Calculated properties

Task: estimate the r2SCAN result for Zr3Ni2PdZn3 intermetallic (P-62m).
Answer: bare conduction-electron plasma energy Ep 3.68 eV, lowest of the three principal unscreened plasma energies 3.05 eV, lowest volume plasmon energy Ep 14.19 eV, solar absorptivity of the opaque material 42 %, visible transmittance T_vis at a film thickness of 10 nm 18 % and hyperbolic bandwidth 0.00 eV

Q: What does r2SCAN give for CsKHfO3 (Cmcm)?
A: The EFG Vzz (Cs) is 11.9 ×10²¹ V/m², the cesium electric field gradient (EFG) asymmetry parameter is 0.50, the unsigned quadrupole coupling constant (QCC) of Cs is 0.985 MHz, the highest zero-field quadrupole resonance frequency of the Cs nuclei is 0.206 MHz, the EFG Vzz (K) is -2.10 ×10²¹ V/m² and the potassium electric field gradient (EFG) asymmetry parameter is 0.71.